Formula, Case, Theory, Remark, "⁷¹Ga QCC magnitude (C_Q), avg. of 38 sites where the metal is Ga [MHz]", Minimum absolute ⁷¹Ga quadrupolar coupling constant C_Q among 38 sites where that atom is Ga [MHz], Absolute ⁷¹Ga C_Q (highest of 38 sites where that metal is Ga) [MHz], "⁷¹Ga NMR C_Q magnitude spread (1σ, 38 sites where that atom is Ga) [MHz]", "Average absolute C_Q of ⁷¹Ga, 32 sites with 3 O neighbours [MHz]", "Average absolute C_Q of ⁷¹Ga, 6 sites with 4 O neighbours [MHz]"
amorphous ternary oxide containing indium and gallium in a mole ratio of 1 to 2, metal with a share of the trapped electrons at an O vacancy (charge 0), LAK on r2SCAN geometries, such values missed their lab check; a learned potential made the glass; some sites may ionize in a larger cell; some sites include a lasting rearrangement of the glass, 21.6, 6.6, 36.7, 7.5, 22.8, 15.5